Computed values

RPBE run on B transport along the Σ9 (221) symmetric [1-10]-tilt grain boundary in face-centered cubic Rh (remark: the same calculation in r2SCAN missed its lab check) finished: E_seg relative to the most stable bulk Rh site (negative = bound) = -0.91 eV
DFT (r2SCAN) run on copper diffusion along the CSL heterointerface of Rh(111) and Al-terminated α-phase Al2O3(0001), 3:1 coincidence cell, rotation angle 30°, Al2O3 strained by -2.2% and -2.2% (remark: this method missed its lab check; an idealized interface; the cell's two interfaces act on each other across the thin layer) finished: E_seg relative to the most stable bulk Rh site (negative = bound) = -0.25 eV